## monoclinic Cu<sub>2</sub>PtRuO<sub>5</sub> in P2/m, #10
r²SCAN results
largest atomic moment: 0.86 μB
magnetisation: 0.06 T
size of the spin polarisation at Fermi level: 29 %